HSE06 run on wurtzite GaN [P6_3mc], Rh at an interstitial site (Rh_i), charge +1, spin 1, about C3v symmetry, nucleus: Rh with 6 N at 2.22 to 2.43 Å and 6 Ga at 2.29 to 2.61 Å, part of the defect and with the most spin (remark: transition-metal guests' couplings missed their lab check; the orbital term is left out, and may be large) finished: principal ¹⁰³Rh hyperfine value (smallest in size) = 55.5 MHz, principal ¹⁰³Rh hyperfine value (middle in size) = 55.5 MHz, principal ¹⁰³Rh hyperfine value (largest in size) = 62.1 MHz, core-polarization part of the isotropic ¹⁰³Rh hyperfine coupling = 14.2 MHz